crystal; case; method; remark; result
splitting of surface-bound SiH3CH3 into adsorbed SiH2CH3 and one hydrogen adatom on the silicon-terminated (112) face of tetragonal WSi2 precovered with 18.5 tungsten atoms per square nanometer; slab area 1.24 × 10⁻¹⁴ cm² per cell; harmonic transition-state theory on r²SCAN+rVV10//rev-vdW-DF2; "the same calculation in rev-vdW-DF2 missed its lab check on clean surfaces' barriers; an adsorbed state may be short-lived; the barrier may be far too high, as the path may not begin at the reactant's lowest pose; the layer is metastable; the barrier may be far too high, as the top wasn't joined to the reactant; no saddle, as the path falls straight to the products"; log10 of the reverse rate coefficient in s⁻¹ per surface site at 300 °C, for unit coverages of the reacting species -4.3
HCOOH* → CHOH* + O* on Ru(0001) already carrying 5.9 × 10¹⁴ Cl adatoms/cm²; slab area 1.02 × 10⁻¹⁴ cm² per cell; harmonic transition-state theory on rev-vdW-DF2; "this method missed its lab check on clean surfaces' barriers; an adsorbed state may be short-lived"; log10 of the reverse rate coefficient in s⁻¹ per surface site at 300 °C, for unit coverages of the reacting species 5.2
CH2N* → CH2* + N*, Al/Cu-terminated θ-CuAl2(101); -; harmonic transition-state theory on optB88-vdW//rev-vdW-DF2; "the same calculation in rev-vdW-DF2 missed its lab check on barriers; the surface itself rearranges; a lower minimum than the products' lies just after the saddle"; log10 of the reverse rate coefficient in s⁻¹ per surface site at 300 °C, for unit coverages of the reacting species -2.2
splitting of surface-bound SiHI2 into adsorbed SiI2 and one hydrogen adatom on the silicon-terminated (110) face of Mo3Si precovered with 5.9 oxygen atoms per square nanometer; slab area 1.35 × 10⁻¹⁴ cm² per cell; harmonic transition-state theory on rev-vdW-DF2; "this method missed its lab check on clean surfaces' barriers; the layer rearranges into a higher form than its reference, and a lower one may exist; an adsorbed state may be short-lived"; log10 of the reverse rate coefficient in s⁻¹ per surface site at 300 °C, for unit coverages of the reacting species 9.1
the reaction SiH3CH3* → CH3* + SiH3* on Ni/Si-terminated NiSi(111) precovered with 1.9 dmap per nm²; 1.54 nm² cell, dmap: 1-dimethylamino-2-propoxide; harmonic transition-state theory on r²SCAN+rVV10//rev-vdW-DF2; "the same calculation in rev-vdW-DF2 missed its lab check on clean surfaces' barriers; the layer has a lower arrangement that the search missed; a lower path, on which other bonds change too, may exist"; "log10 of the reverse rate coefficient in s⁻¹ per surface site at 300 °C, for unit coverages of the reacting species -13.3; log10 of the unblocked reaction probability per gas-surface encounter at 300 °C (no blocking by the layer) -15.3"
the reaction SiI3N(CH3)2* → SiI2N(CH3)2* + I* on Si-terminated ZrSi2(021) (axes c < a < b); -; harmonic transition-state theory on RPBE//rev-vdW-DF2; -; "log10 of the reverse rate coefficient in s⁻¹ per surface site at 300 °C, for unit coverages of the reacting species 1.5; log10 of the reactive sticking coefficient at 300 °C -11.2"
the reaction SiH4* → SiH3* + H* on Co/Si-terminated CoSi(100) precovered with 3.4 CH2CHCH2 per nm²; 1.17 nm² cell; harmonic transition-state theory on rev-vdW-DF2; "this method missed its lab check on clean surfaces' barriers; the layer rearranges into a higher form than its reference, and a lower one may exist"; "log10 of the reverse rate coefficient in s⁻¹ per surface site at 300 °C, for unit coverages of the reacting species 10.1; log10 of the unblocked reaction probability per gas-surface encounter at 300 °C (no blocking by the layer) 0.0"
reaction Si3H8* → SiH3SiH2SiH2* + H* on Si-terminated IrSi(011) (axes b < a < c) precovered with 5.1 F per nm²; slab area 1.57 × 10⁻¹⁴ cm² per cell; harmonic transition-state theory on RPBE//rev-vdW-DF2; -; log10 of the reverse rate coefficient in s⁻¹ per surface site at 300 °C, for unit coverages of the reacting species -0.5
Si2H6* → SiH3SiH2* + H* step on Si-terminated CoSi2(111) at a PF3 precoverage of 1.8 nm⁻²; slab area 1.12 × 10⁻¹⁴ cm² per cell; harmonic transition-state theory on r²SCAN+rVV10//rev-vdW-DF2; "the same calculation in rev-vdW-DF2 missed its lab check on clean surfaces' barriers; an adsorbed state may be short-lived; the barrier may be far too high, as the top wasn't joined to the reactant; no saddle, as the path falls straight to the products"; log10 of the reverse rate coefficient in s⁻¹ per surface site at 300 °C, for unit coverages of the reacting species 1.0
reaction Al(CH3CH(CH2)CH3)(EtCp)* → Al(CH3CH(CH2)CH3)* + (EtCp)* on Al-terminated NiAl(100); -; harmonic transition-state theory on RPBE//rev-vdW-DF2; no saddle, as the path falls straight to the products; log10 of the reverse rate coefficient in s⁻¹ per surface site at 300 °C, for unit coverages of the reacting species -1.2
reaction AlCpI2* → AlCpI* + I* on Al/Cu-terminated η2-CuAl(001) (axes b < c < a); -; harmonic transition-state theory on optB88-vdW//rev-vdW-DF2; "the same calculation in rev-vdW-DF2 missed its lab check on barriers; an adsorbate has partly split; the barrier may be too low, as DFT didn't follow the whole path"; log10 of the reverse rate coefficient in s⁻¹ per surface site at 300 °C, for unit coverages of the reacting species 12.4
Ni(cyclo[CCHCHCHCH])(NO)* → Ni(NO)* + cyclo[CCHCHCHCH]* on Al-terminated Ni2Al3(10-11); -; harmonic transition-state theory on RPBE//rev-vdW-DF2; "a ligand is bound by another atom than usual; the surface itself rearranges; a lower path, on which other bonds change too, may exist; a lower minimum than the products' lies just after the saddle; DFT didn't follow the whole path"; log10 of the reverse rate coefficient in s⁻¹ per surface site at 300 °C, for unit coverages of the reacting species -4.5
elementary step CHC* → CH* + C* on the Si-terminated HfSi(210) slab (lattice axes b < c < a); -; harmonic transition-state theory on optB88-vdW//rev-vdW-DF2; "the same calculation in rev-vdW-DF2 missed its lab check on barriers; the surface itself rearranges"; log10 of the reverse rate coefficient in s⁻¹ per surface site at 300 °C, for unit coverages of the reacting species 1.5
splitting of surface-bound SiHCl3 into adsorbed SiHCl2 and one chlorine adatom on the silicon-terminated (10-12) face of NbSi2 precovered with 16.3 fluorine atoms per square nanometer; slab area 1.53 × 10⁻¹⁴ cm² per cell; harmonic transition-state theory on rev-vdW-DF2; "this method missed its lab check on clean surfaces' barriers; the surface itself rearranges; the layer rearranges into a higher form than its reference, and a lower one may exist; an adsorbed state may be short-lived; the layer has a lower arrangement that the search missed; the barrier may be too high, as the path starts above the reactants' lowest state; may include a further rebuilding of the surface"; log10 of the reverse rate coefficient in s⁻¹ per surface site at 300 °C, for unit coverages of the reacting species -10.8
bond scission in Mo(C6H6)2* to give Mo(C6H6)* and C6H6* on a β-Mo2N(001) slab terminated by Mo and N atoms; -; harmonic transition-state theory on rev-vdW-DF2; "this method missed its lab check on barriers; the path may rise further; a lower path, on which other bonds change too, may exist; only an estimate, as no saddle converged"; "log10 of the reverse rate coefficient in s⁻¹ per surface site at 300 °C, for unit coverages of the reacting species -21.4; log10 of the reactive sticking coefficient at 300 °C -0.2"
the reaction HCOOH* + F* → HCOO* + HF* on Pt(111); -; harmonic transition-state theory on r²SCAN+rVV10//rev-vdW-DF2; the same calculation in rev-vdW-DF2 missed its lab check on barriers; log10 of the reverse rate coefficient in s⁻¹ per surface site at 300 °C, for unit coverages of the reacting species 6.4
surface reaction CH3OH(ads) + F(ads) → CH3O(ads) + HF(ads) on Ir(100); -; harmonic transition-state theory on r²SCAN+rVV10//rev-vdW-DF2; the same calculation in rev-vdW-DF2 missed its lab check on barriers; log10 of the reverse rate coefficient in s⁻¹ per surface site at 300 °C, for unit coverages of the reacting species 11.6
reaction Ni(EtCp)* + O* → Ni(cyclo[C(CHCH3)CHCHCHCH])* + OH* on Ni(111); -; harmonic transition-state theory on r²SCAN+rVV10//rev-vdW-DF2; "the same calculation in rev-vdW-DF2 missed its lab check on barriers; an adsorbate's ring lies on the surface, and has nearly left its metal; the barrier may be too low, as DFT didn't follow the whole path"; log10 of the reverse rate coefficient in s⁻¹ per surface site at 300 °C, for unit coverages of the reacting species 7.3
elementary step SiH2I2* → SiH2I* + I* on RuSi(110) (CsCl structure, Ru/Si termination) precovered with 5.1 I nm⁻²; slab area 0.97 × 10⁻¹⁴ cm² per cell; harmonic transition-state theory on RPBE//rev-vdW-DF2; the barrier may be too low, as DFT didn't follow the whole path; "log10 of the reverse rate coefficient in s⁻¹ per surface site at 300 °C, for unit coverages of the reacting species 2.7; log10 of the unblocked reaction probability per gas-surface encounter at 300 °C (no blocking by the layer) -23.2"
reaction Al(N(CH3)2)(EtCp)* → Al(N(CH3)2)* + (EtCp)* on Al/Ru-terminated RuAl(110); -; harmonic transition-state theory on r²SCAN+rVV10//rev-vdW-DF2; "the same calculation in rev-vdW-DF2 missed its lab check on barriers; the barrier may be far too high, as the top wasn't joined to the reactant; no saddle, as the path falls straight to the products; the slab's lower magnetic state isn't used"; log10 of the reverse rate coefficient in s⁻¹ per surface site at 300 °C, for unit coverages of the reacting species 8.0
dissociation of adsorbed Si3H8 into SiH3SiH2SiH2* and H* on Ni-terminated δ-Ni2Si(100) (lattice parameters b < a < c) bearing 5.7 Cl atoms per nm²; slab area 1.05 × 10⁻¹⁴ cm² per cell; harmonic transition-state theory on optB88-vdW//rev-vdW-DF2; "the same calculation in rev-vdW-DF2 missed its lab check on clean surfaces' barriers; an adsorbate has partly split"; log10 of the reverse rate coefficient in s⁻¹ per surface site at 300 °C, for unit coverages of the reacting species 5.2
elementary step *SiI3N(CH3)2 → *SiI2N(CH3)2 + *I over Sc/Si-terminated ScSi(010) (lattice parameters ordered c < a < b); -; harmonic transition-state theory on rev-vdW-DF2; "this method missed its lab check on barriers; it probably has a faster way to split; no saddle, as the path falls straight to the products; a reactant or product has no intact minimum"; log10 of the reverse rate coefficient in s⁻¹ per surface site at 300 °C, for unit coverages of the reacting species -18.1
surface reaction W(C2H5)Br4(ads) + H(ads) → WBr4(ads) + C2H6(ads) on W(110); -; harmonic transition-state theory on rev-vdW-DF2; "this method missed its lab check on barriers; only an estimate, as no saddle converged; a reactant or product has no intact minimum"; log10 of the reverse rate coefficient in s⁻¹ per surface site at 300 °C, for unit coverages of the reacting species -1.0
AlH(CH3)2_ads → AlH(CH3)_ads + CH3_ads on the Al/Sc-terminated (111) face of Al3Sc (areal density of preadsorbed Sc = 10.3 nm⁻²); slab area 1.16 × 10⁻¹⁴ cm² per cell; harmonic transition-state theory on RPBE//rev-vdW-DF2; "an adsorbed state may be short-lived; the program warned about an electronic state; further bonds break past the saddle"; log10 of the reverse rate coefficient in s⁻¹ per surface site at 300 °C, for unit coverages of the reacting species 10.2
the reaction N2O* → N2* + O* on Mo(110) precovered with 1.7 C6H6 per nm²; 1.75 nm² cell; harmonic transition-state theory on r²SCAN+rVV10//rev-vdW-DF2; the same calculation in rev-vdW-DF2 missed its lab check on clean surfaces' barriers; "log10 of the reverse rate coefficient in s⁻¹ per surface site at 300 °C, for unit coverages of the reacting species -18.2; log10 of the unblocked reaction probability per gas-surface encounter at 300 °C (no blocking by the layer) 0.0"
the reaction TaI2* → TaI* + I* on Al-terminated Al3Ta(110) precovered with 9.3 C per nm²; 1.4 nm² cell; harmonic transition-state theory on RPBE//rev-vdW-DF2; "the surface itself rearranges; the layer rearranges into a lower form than its reference; the layer has a lower arrangement that the search missed; counts from the reactant's rearranged layer; the top may be too high, as its layer is in a higher form than the reactant's; the search may have missed a lower arrangement of the layer; may include a further rebuilding of the surface"; log10 of the reverse rate coefficient in s⁻¹ per surface site at 300 °C, for unit coverages of the reacting species 4.9
reaction HI* → H* + I* on Si-terminated MnP-type RhSi(011) (axes b < a < c) precovered with 8.8 I per nm²; slab area 1.58 × 10⁻¹⁴ cm² per cell; harmonic transition-state theory on rev-vdW-DF2; "this method missed its lab check on clean surfaces' barriers; the layer rearranges into a higher form than its reference, and a lower one may exist; the barrier may be too high, as the path starts above the reactants' lowest state; the barrier may be too low, as DFT didn't follow the whole path"; log10 of the reverse rate coefficient in s⁻¹ per surface site at 300 °C, for unit coverages of the reacting species 4.5
the reaction Mo(PF3)4* → Mo(PF3)3* + PF3* on Mo/Si-terminated tetragonal MoSi2(110); -; harmonic transition-state theory on rev-vdW-DF2; "this method missed its lab check on barriers; a ligand is bound by another atom than usual; an earlier saddle may be higher; no saddle was found on the path"; log10 of the reverse rate coefficient in s⁻¹ per surface site at 300 °C, for unit coverages of the reacting species -1.1
step NiCl2* + Si* → NiCl* + SiCl* on Si-terminated NiSi2(111) at a pre-existing Si coverage of 15.6 per nm²; slab area 1.15 × 10⁻¹⁴ cm² per cell; harmonic transition-state theory on optB88-vdW//rev-vdW-DF2; "the same calculation in rev-vdW-DF2 missed its lab check on clean surfaces' barriers; an adsorbed state may be short-lived; the surface itself rearranges; a lower path, on which other bonds change too, may exist; the path may rise further; only an estimate, as no saddle converged"; log10 of the reverse rate coefficient in s⁻¹ per surface site at 300 °C, for unit coverages of the reacting species 2.1
the reaction O3* → O2* + O* on Rh(211) precovered with 2.8 CH2CHCH2 per nm²; 1.07 nm² cell; harmonic transition-state theory on r²SCAN+rVV10//rev-vdW-DF2; "the same calculation in rev-vdW-DF2 missed its lab check on clean surfaces' barriers; the layer rearranges into a higher form than its reference, and a lower one may exist; no saddle, as the path falls straight to the products; the slab's lower magnetic state isn't used"; "log10 of the reverse rate coefficient in s⁻¹ per surface site at 300 °C, for unit coverages of the reacting species -9.2; log10 of the unblocked reaction probability per gas-surface encounter at 300 °C (no blocking by the layer) 0.0"